DFT results

| formula | space group | system | theory | DOS within ~0.2 eV of E_F [states/eV per atom] |
|---|---|---|---|---|
| ScCu4Ga | Cmmm | - | vdW-DF2 | 0.504 |
| VGeP | P4/nmm | on the lattice of TaGeP | vdW-DF-cx | 0.379 |